Calculated properties

a-SiO2 slab with 4.1 surface OH per nm², HfCl4 adsorbed on a full inhibitor layer of butyl(dimethylamino)dimethylsilane (bound by SiMe2(nBu)(NMe2) + H* → SiC6H15* + C2H7N; 2.1 per nm²), lateral cell area: 1.45 nm² / transition-state theory on r2SCAN+rVV10 (remark: not checked against measurements; one patch of a glass that a learned potential made; the slab has a lower form; with estimated vibrations) / Arrhenius activation energy of molecular desorption (250 °C): 0.80 eV / log10 of the prefactor of molecular desorption in s⁻¹ (250 °C): 17.3 / log10 of the rate constant of molecular desorption in s⁻¹ (150 °C): 7.8 / log10 of the rate constant of molecular desorption in s⁻¹ (250 °C): 9.6 / log10 of the rate constant of molecular desorption in s⁻¹ (350 °C): 10.8